Computed values

r²SCAN gives a neutral C_i center in tetragonal Zr2AuAg (P4mm) (32-atom simulation cell) an electronic DOS in a window of about ±0.4 eV centered on the Fermi energy of 0.536 states/eV per atom.
HSE06+D3(BJ) predicts that an As_Se center (site 6 of 6) in trigonal TaW3Se6Te2 (P3m1) (substitution level 1/18) has an electronic DOS in a window of about ±0.4 eV centered on the Fermi energy of 0.269 states/eV per atom.
GGA-PBEsol predicts that hexagonal LaYSc6 (P-6m2) has an electronic DOS in a window of about ±0.4 eV centered on the Fermi energy of 1.657 states/eV per atom.
TM gives a Pd_Sn center in diamond cubic Sn (substitution level 1/32) an electronic DOS in a window of about ±0.4 eV centered on the Fermi energy of 0.257 states/eV per atom.
optB88-vdW predicts that O substituting for N in antiperovskite Sc3InN (Pm-3m) (1 in 8) has an electronic DOS in a window of about ±0.4 eV centered on the Fermi energy of 0.517 states/eV per atom.
optPBE-vdW predicts that a P_Te center in tetragonal Hf5Te4 (I4/m) (substitution level 1/12) has an electronic DOS in a window of about ±0.4 eV centered on the Fermi energy of 0.629 states/eV per atom.
GGA-PBEsol gives Cl substituting for S in Mo4GaTe4S4 (I-4m2) (1 in 8) (remark: doubtful: the cells may differ in a second way, such as a distortion that only some of them made, so their differences needn't come from the stated change) an electronic DOS in a window of about ±0.4 eV centered on the Fermi energy of 0.445 states/eV per atom.
MS-B86bl gives a S_Se center in rhombohedral Pd3Tl2Se2 (R-3m) (substitution level 1/8) an electronic DOS in a window of about ±0.4 eV centered on the Fermi energy of 0.521 states/eV per atom.
PBEsol+D3(BJ) gives a neutral V_Ba center (14-fold site) in hexagonal Ba4CaInAl5 (P-6m2) (44-atom simulation cell) an electronic DOS in a window of about ±0.4 eV centered on the Fermi energy of 0.654 states/eV per atom.
HSE predicts that a Te_S center (next to 1 Cu and 3 Ti) in rhombohedral Cu2Ti3CrS8 (R-3m) (substitution level 1/16) (remark: not the ground state) has an electronic DOS in a window of about ±0.4 eV centered on the Fermi energy of 0.188 states/eV per atom and a maximum local spin moment of 2.994 μ_B.
r²SCAN predicts that a Pt_Co center in cubic VCo3 (Pm-3m) (substitution level 1/24) has an electronic DOS in a window of about ±0.4 eV centered on the Fermi energy of 0.787 states/eV per atom.
r²SCAN+D3(BJ)-ATM predicts that a neutral V_Se center (site 3 of 5) in trigonal HfPt4Se10 (P-3m1) (45-atom simulation cell) has an electronic DOS in a window of about ±0.4 eV centered on the Fermi energy of 0.208 states/eV per atom.
HSE gives a neutral Cu vacancy (4-fold site) in La2Cu3Ga4Ge (P-4m2) (40-atom cell) an electronic DOS in a window of about ±0.4 eV centered on the Fermi energy of 0.319 states/eV per atom.
HISS gives monoclinic TaMo3Se2S4Te2 (Cm) an electronic DOS in a window of about ±0.4 eV centered on the Fermi energy of 0.204 states/eV per atom.
HSE gives a neutral Hf-on-Zr antisite in HfZrIr4Zn2 (P4/mmm) (32-atom cell) (remark: doubtful) an electronic DOS in a window of about ±0.4 eV centered on the Fermi energy of 0.086 states/eV per atom.
DFT-LDA predicts that a neutral La vacancy in La2Pd2Bi (P4/mbm) (30-atom cell) has an electronic DOS in a window of about ±0.4 eV centered on the Fermi energy of 0.626 states/eV per atom.
WC predicts that a neutral In-on-Pd antisite in HfPdIn2 (P4/mmm) (32-atom cell) has an electronic DOS in a window of about ±0.4 eV centered on the Fermi energy of 0.402 states/eV per atom.
HSEsol gives cubic NiCuTe (F-43m) an electronic DOS in a window of about ±0.4 eV centered on the Fermi energy of 0.394 states/eV per atom.
GGA-PBEsol gives tetragonal Pt5Ni3 (P4/mmm) an electronic DOS in a window of about ±0.4 eV centered on the Fermi energy of 1.468 states/eV per atom, a spin polarization near the Fermi level of -30.54 %, a modulus of rigidity (Hill average) of 98.93 GPa, a VRH Young's modulus of 263.1 GPa, an elastic stiffness constant C11 of 424.3 GPa and an elastic stiffness constant C12 of 167.0 GPa.
r²SCAN+D3(BJ)-ATM predicts that a La_Sc center in rock-salt ScS (substitution level 1/16) has an electronic DOS in a window of about ±0.4 eV centered on the Fermi energy of 0.544 states/eV per atom.
r²SCAN predicts that an Ag_In center in trigonal LaInAl (P31m) (substitution level 1/9) has an electronic DOS in a window of about ±0.4 eV centered on the Fermi energy of 0.560 states/eV per atom.
DFT-LDA gives an Au_Ag center in tetragonal Pd2AgSe4 (I41/amd) (substitution level 1/4) an electronic DOS in a window of about ±0.4 eV centered on the Fermi energy of 0.469 states/eV per atom.
HSE12s predicts that a neutral O_i center in hexagonal MnPd3 (P63/mmc) (24-atom simulation cell) has an electronic DOS in a window of about ±0.4 eV centered on the Fermi energy of 0.397 states/eV per atom, a spin polarization near the Fermi level of -46.31 %, a total spin magnetic moment of the cell of 31.77 μ_B and a maximum local spin moment of 4.548 μ_B.
GGA-PBEsol predicts that a Hf_Ti center in tetragonal Ti2NbAl9 (I4/mmm) (substitution level 1/8) (remark: doubtful: it relaxed to a cell whose proportions differ from the given one's by over 8%) has an electronic DOS in a window of about ±0.4 eV centered on the Fermi energy of 0.347 states/eV per atom.